DFT results

tetragonal TiTaC2 (P4/mmm)
functional: MACE-MPA-0 (machine-learned potential)
mean atomic volume: 11 A^3/atom